DFT results

Formula, Space group, Method, Elastic constant (C11) [GPa], Elastic constant (C12) [GPa], Elastic constant (C13) [GPa], Elastic constant (C22) [GPa], Elastic constant (C23) [GPa], Elastic constant (C33) [GPa]
Ba3Ag4Al7 intermetallic, No. 12, DFT-r2SCAN, 61.6, 30.9, 15.1, 98.4, 29.9, 63.6